Task: estimate the RPBE result for diffusion of B atoms along the Σ5 (210) symmetric tilt grain boundary ([001] tilt axis) in bcc Mo (remark: the same calculation in r2SCAN missed its lab check; may depend on the cell's width).
Answer: energy of the segregated solute minus that at its most stable site in bulk Mo -3.00 eV

Q: What does r2SCAN+rVV10//rev-vdW-DF2 give for atomic H adsorbed on Co/Si-terminated CoSi(100) precovered with 15.4 H per nm² (1.17 nm² cell) (remark: the same calculation in rev-vdW-DF2 missed its lab check on clean surfaces; the slab's lower magnetic state isn't used)?
A: The formation energy E_f with respect to gaseous H2 is -0.05 eV and the ΔE_ads relative to the clean surface (positive = weaker adsorption) is 0.24 eV.

Task: estimate the ωB97M-V//ωB97X-D3(BJ) result for gaseous NbCl5(py) (name: pentachloro(pyridine)niobium).
Answer: C 2p weight in the hole orbital created by vertical ionization 87 %, Cl 3p weight in the hole orbital created by vertical ionization 10 % and RMS radius of the orbital vacated by vertical ionization 2.1 Å

Q: What does HSE06 give for F interstitial in a TiN(001)/monoclinic HfO2(010)/TiN(001) stack containing 3.7 additional O per nm² (N = 9.4×10¹³ cm⁻², inside the electrode at 2.3 Å from interface 1) (remark: one site in one model; the defect moves or rebonds away from this site)?
A: The net Bader charge of the F atom is -0.89 e.